| crystal | space group | case | functional | remark | theoretical bandgap [eV] | expt. |
|---|---|---|---|---|---|---|
| (010)-oriented Hg<sub>2</sub>Zn<sub>3</sub>Se<sub>3</sub>Te<sub>2</sub> surface | Cm | 8.5 Å film | N12-SX | - | 1.98 | - |
| (001)-oriented Y<sub>2</sub>OS<sub>2</sub> surface | P2<sub>1</sub>/c | 10.1 Å film | r²SCAN+rVV10 | - | 2.93 | - |
| BaCaSi | Pnma | (100) surface, 12.7 Å film | HISS+SOC | doubtful: the gap is so narrow that the bands may be crossed or inverted | 0.12 | - |
| GdSeO<sub>3</sub>Cl | Pnma | - | HISS | - | 6.61 | - |
| (11-20)-oriented W<sub>2</sub>MoSiC<sub>4</sub> surface | P3m1 | 6.2 Å film | HSE06 hybrid DFT | doubtful: the cells may differ in a second way, such as a distortion that only some of them made, so their differences needn't come from the stated change | 0.00 | - |
| (110)-oriented BaSrIn surface | F-43m | 8.6 Å film | HSE03 | - | 0.00 | - |
| LiYPtGe | F-43m | - | HSE06 hybrid DFT | - | 1.12 | - |
| Nb2CuCS2 | P3m1 | - | HSEsol | - | 0.00 | - |
| (001)-oriented SrLa<sub>2</sub>SnO<sub>6</sub> surface | P2<sub>1</sub>/c | 6.0 Å film | N12-SX | - | 3.87 | - |
| La<sub>2</sub>Rh | - | (11-20) film, about 8 Å thick | optPBE-vdW | - | 0.00 | - |
| (100)-oriented CaNbIr<sub>2</sub>Al surface | I-4m2 | 8.3 Å film | r²SCAN+rVV10 | - | 0.00 | - |
| CdSbP | C2 | (100) surface, 6.6 Å film | HISS | - | 0.52 | - |
| (0001)-oriented Fe<sub>4</sub>CoGa<sub>2</sub> surface | R-3m | 5.8 Å film | HSE06 hybrid DFT | - | 0.00 | - |
| Rb2LiAlF6 | P-3m1 | (11-20) surface, 5.9 Å film | r2SCAN meta-GGA | - | 6.69 | - |
| Sc<sub>3</sub>Ga<sub>4</sub>AlAs<sub>8</sub> | Pm | - | DFT-LDA | - | 0.60 | - |
| Cs<sub>2</sub>TlCl<sub>5</sub> | I4mm | - | DFT (PBEsol) | - | 2.20 | - |
| Pt2ZnGa2 | - | (100) film, about 14 Å thick (on the ordered crystal's own axes) | HSE06 hybrid DFT | - | 0.00 | - |
| (100)-oriented Co<sub>2</sub>Pt<sub>3</sub>Ni<sub>4</sub> surface | C2/m | 10.4 Å film | HISS | - | 0.00 | - |
| (11-20)-oriented Y<sub>4</sub>CuZn<sub>2</sub>Ga surface | R-3m | 7.4 Å film | HSE06 hybrid DFT | - | 0.00 | - |
| AgCuNiSn | R-3m | - | DFT-LDA | - | 0.00 | - |
| WCr4 | I4/m | (110) surface, 9.2 Å film | r2SCAN meta-GGA | - | 0.00 | - |
| Pt2Pd3Zn2 | - | (100) film, about 13 Å thick (on the ordered crystal's own axes), with Ni for the outermost Pd | HSE06 hybrid DFT | - | 0.00 | - |
| PtAu | P4/nmm | - | HSE06 hybrid DFT | - | 0.00 | Au0.5Pt0.5 (alloy): band gap 0 eV (metallic, no gap) |
| BeAg2SnS4 (100) | No. 121 | 13.1 Å thin film | r2SCAN meta-GGA | - | 0.94 | - |